DFT results

formula & system & theory & remark & infrared intensity (per cell, summed over both in-plane directions) [km/mol] \\
\hline
OH-terminated α-cristobalite SiO₂(101) with 4.9 single Si-OH groups per nm² & band of the Si-O stretch of O bonded to Ru and Si (one mode per cell) at the reacting site before the step O-Ru(C5H5)* + H2O + H2O → O-Ru(OH)* + CpH + H2O (earlier: RuCp2 binds at O-H and loses Cp as CpH), 1.6 nm² cell & DFT-PBEsol & not checked against measurements; rough, from few k-points & 38 \\